{"compound": "ordered MoS1.5Se0.5", "system": "2D sheet", "method": "MS2", "remark": "doubtful", "valence band maximum below the vacuum level [eV]": 5.69}
{"compound": "TiSi2N4", "space_group": "I-42d", "method": "PET-MAD-S 1.6 (machine-learned potential)", "ΔEf [eV atom⁻¹]": -1.28}
{"compound": "IrCoAl2", "space_group": "P4/mmm", "system": "+1.6% strain applied along the [100] axis", "method": "PBEsol", "magnetic moment [Bohr magnetons per atom]": 0.05}
{"compound": "ordered InP0.5As0.25Sb0.25", "space_group": "P-4m2", "system": "at a pressure of 8 GPa", "method": "GFN1-xTB (tight binding)", "atomic volume [A^3/atom]": 25.9}
{"compound": "MnSiCO", "space_group": "Cm", "system": "+1.5% biaxial strain in the (001) plane", "method": "MACE-MPA-0 (machine-learned potential)", "strain energy per atom [meV/atom]": 4.235, "half-trace of the in-plane stress tensor (compression negative) [GPa]": 3.672}
{"compound": "ThCr2Si2-type LaCo2P2", "space_group": "I4/mmm", "system": "+3% (110) biaxial strain", "method": "PBEsol", "out-of-plane strain ε⊥ for the (110) orientation [%]": -2.160}
{"compound": "Pb3Ti2ZrO9", "space_group": "P4/mmm", "method": "PBEsol", "atomic volume [A^3/atom]": 12.8}
{"compound": "Pb2SSe", "space_group": "R-3m", "system": "+3% biaxial strain in the (11-20) plane", "method": "PET-OMAD-S (machine-learned potential)", "atomic volume [A^3/atom]": 28.0}
{"compound": "LaAu", "space_group": "Cmcm", "system": "+1% (001) biaxial strain", "method": "r²SCAN", "remark": "without LO-TO splitting", "highest-frequency Γ mode without LO–TO splitting [cm^-1]": 119}
{"compound": "ordered W0.5Mo0.5S1.5Se0.5", "space_group": "P3m1", "system": "-1% (0001) biaxial strain", "method": "SevenNet-l3i5+D3(BJ) (machine-learned potential)", "atomic volume [A^3/atom]": 17.7}
{"compound": "Cu3TaSe2S2", "space_group": "Cmm2", "method": "PBE", "atomic volume [A^3/atom]": 22.5}
{"compound": "ordered InSe0.5S0.5", "space_group": "P63mc", "method": "r2SCAN+D3(BJ)", "remark": "doubtful: it includes the strain energy of another functional's geometry", "ΔEf [eV atom⁻¹]": -0.71}